Computed values

With HSE06, we obtain for the (110) fcc RuH surface (11.2 Å film) a calculated bandgap energy of 0.00 eV.
With PET-OMat-S (machine-learned potential), we obtain for a neutral vacant Bi site (site 1 of 2) in ordered Cs0.5Rb0.5CaBi (P4mm, no. 99) (24-atom cell, from the pure elements) an E_form of 2.96 eV.
Calculations on Gd2CoAl4Ge2 (I4/mmm, no. 139) with PBEsol yield an electronic density of states near the Fermi level (within about 0.2 eV) of 0.342 states/eV per atom, a spin polarisation in the vicinity of the Fermi level of -27.04 % and a highest spin moment of any atom of 6.986 Bohr magnetons.
With r²SCAN+D3(BJ)-ATM, we obtain for the (11-20) Ga4NP2Sb surface (P3m1, no. 156) (7.6 Å film) a calculated lowest direct bandgap of 1.069 eV.
Calculations on a neutral La interstitial in La3Rh4Ga2 (C2/m) (27-atom cell, from the pure elements) with MS-B86bl (remark: doubtful: it includes the strain energy of another functional's geometry) yield an E_form of 1.72 eV.
With r2SCAN, we obtain for the (100) surface of In3Al2PAs4 (Imm2) (4.1 Å film) a specific surface energy of 0.57 J/m².
With MGGAC, we obtain for the (10-10) InAl2P2As surface (P6_3mc, no. 186) (3.5 Å film) a calculated bandgap energy of 2.65 eV.
Calculations on the (10-10) VMoSi surface (P-62m, no. 189) (17.2 Å film) with HSE06 yield a work function Φ of 4.55 eV.
Calculations on Al substituting for Ti in CaTi2O4 (Cmcm) (1 in 12) with HSE06 yield a substitutional energy of 0.49 eV.
Calculations on WCr2 (Fd-3m, no. 227) with optPBE-vdW yield an electronic density of states near the Fermi level (within about 0.4 eV) of 1.334 states/eV per atom.
Calculations on the (110) Pt3Ni7 surface (Pmm2, no. 25) (4.2 Å film) with r2SCAN yield a work function Φ of 5.14 eV.
Calculations on a Si atom occupying a Co lattice site in Co2B (I4/mcm, no. 140) (6.25% Si) with HSE06 (remark: doubtful: the cell isn't fully relaxed) yield an electronic density of states near the Fermi level (within about 0.4 eV) of 0.215 states/eV per atom, a spin polarisation in the vicinity of the Fermi level of 7.60 %, a net spin magnetisation per cell of 20.06 Bohr magnetons and a highest spin moment of any atom of 1.772 Bohr magnetons.
Calculations on Sr3Pd7Al2 (R-3m, no. 166) with r2SCAN yield a heat of formation of -0.78 eV per atom.
Calculations on a neutral native Pd interstitial in LaYPd4Al2 (P-6m2, no. 187) (32-atom cell) with r2SCAN yield a maximum host-atom displacement of 2.898 Å.
Calculations on the (101) TaRu5Si4 surface (P4/mmm, no. 123) (11.4 Å film) with HSE06 yield a calculated bandgap energy of 0.00 eV.
Calculations on a neutral Ag-on-Zr antisite in CsRbAg2ZrTe4 (P2) (36-atom cell, from the pure elements) with r²SCAN+rVV10 yield an E_form of 4.92 eV.